Computed values

r2SCAN run on α-alumina, zinc-for-aluminum substitution next to interstitial hydrogen, total magnetic moment 0 μB for q = 0 and 1 μB for q = -1, metastable configuration at q = -1 (remark: one charge is never the lowest (negative U); other motions may carry the capture; one vibration describes it poorly; from an extrapolated curve; such barriers missed their lab check, and real ones can be far lower) finished: hole capture barrier from Marcus theory (initial charge state -1) = 0.20 eV
HISS run on monoclinic gallium oxide, gallium vacancy next to interstitial hydrogen, at the Ga site with 4 O neighbors (average distance 1.84 Å), spin moment 2 μB in the +2 charge state and 1 μB in the +1 charge state (remark: the same atoms are lower as another defect; the carrier changes its orbital on the way; one vibration describes it poorly; the host also self-traps holes; such barriers missed their lab check, and real ones can be far lower) finished: hole capture barrier from Marcus theory (initial charge state +1) = 0.04 eV